{"formula": "Cs2HgSe", "sg": "Pm-3m", "xc": "PBE", "relative energy E_rel (reference: Fm-3m ordering) [meV/atom]": 57.76}
{"formula": "AgCl6Cs2Sb", "sg": "P4/mmm", "case": "P4/mmm-ordered, unlike-pair fraction 33%", "xc": "HSE06", "remark": "doubtful: it includes the strain energy of another functional's geometry", "relative energy E_rel (reference: Fm-3m ordering) [meV/atom]": 56.28}